Simulation summary

compound & system & theory & remark & X-ray absorption cross-section σ at O K-edge peak 1 of 2 [Mb] & σ$_{peak}$ (O K-edge, 2nd of 2 peaks) [Mb] \\
\hline
amorphous InGaZnO$_4$ quenched at 3 K/ps & O atom (neighbours Ga at 1.94 Å (which has 5 O), Ga at 1.99 Å (5 O), In at 2.24 Å (5 O), In at 2.30 Å (6 O); 1.74 Å from the defect) at an O vacancy (charge +2; the missing O was bonded to 3 Ga; nearest metals Ga at 1.7 Å, Ga at 2.1 Å, Ga at 2.7 Å, Ga at 2.7 Å and In at 3.3 Å), convolved with a 1 eV broadening function, energies calibrated on the observed peak of ZnO & r2SCAN with a full core hole & not checked against measurements; a learned potential made the glass; includes a lasting rearrangement of the glass & 1.29 & 0.83 \\